Q: What does HSE06 give for interstitial Ga near the interface of amorphous HfO2 on amorphous In3GaZn2O8 (7.0 Å into the amorphous In3GaZn2O8 from interface 2, bonded to 4 O at charge +3, Fermi level at the VBM of amorphous In3GaZn2O8, against α-Ga) (remark: one site in one model; a hybrid's energy for a metal is a doubtful reference; not checked against measurements)?
A: The formation energy (q = +3) is -7.36 eV.